First-principles data

Experimentally, Kr (solid, Fm-3m) has a band gap of 11.61 eV. When cubic Kr in Im-3m is calculated with DD-RSH-CAM, the computed band gap is 12.6 eV.
When triclinic cesium tin lead selenide (Cs2SnPbSe6) in P1 ((001) in-plane biaxial strain of +1%) is calculated with DFT-PBEsol, the computed band gap is 0.3 eV.
We ran evGW0@r²SCAN on orthorhombic As2 B1 Ga2 P1 in Imm2 ((001) in-plane biaxial strain of +2%) and found that its computed band gap is 1.0 eV.
When tetragonal intermetallic Ca2LiIn3Al4 in P-4m2 is calculated with hybrid DFT (HSE06), the computed band gap is 0.0 eV.
When IrRhSi2 in P21/m (-0.5% biaxial strain in the (010) plane) is calculated with OFR2, the computed band gap is 0.0 eV.
We ran hybrid DFT (HSE06) on rhombohedral strontium iron bismuth oxide (SrFeBi2O6) in R3 (under uniaxial strain of +3% in the [0001] direction, other dimensions fixed) and found that its computed band gap is 0.3 eV.
When monoclinic intermetallic Ta3W6Mo2 in C2/m is calculated with HSEsol, the computed band gap is 0.0 eV.
We ran rVV10 on monoclinic Br2 I6 Nb1 Ta1 in C2 (under uniaxial strain of +1.5% in the [010] direction, other dimensions fixed) and found that its computed band gap is 0.4 eV.